| Formula | Symmetry | Case | Theory | V/N [Å3/atom] |
|---|---|---|---|---|
| orthorhombic intermetallic TiCu2 | Cmcm, No. 63 | - | DFT-PBEsol | 12.8 |
| Ta11W | Cmmm | +4.5% biaxial strain in the (001) plane | EAM (force field) | 18.3 |
| tetragonal HfTiNi2Cu2In2 | P-4m2, No. 115 | 100% unlike-species pairs, P-4m2 ordering | MACE-MPA-0 (machine-learned potential) | 15.4 |
| ZrNbP2 | P-6m2 | at 5 GPa | DFT-r2SCAN | 16.8 |
| monoclinic intermetallic Cu2In3Bi2 | C2/m, No. 12 | - | DFT-HSE06 | 23.5 |
| Sn2SSe3 | Cm | Cm order with 50% unlike pairs | SevenNet-l3i5+D3(BJ) (machine-learned potential) | 30.7 |
| trigonal Na3CrI6 (sodium chromium iodide) | P-31c, No. 163 | - | PET-OMat-S (machine-learned potential) | 37.9 |
| cubic PtSbS | P213, No. 198 | 2 GPa | DFT-HSE06 | 19.6 |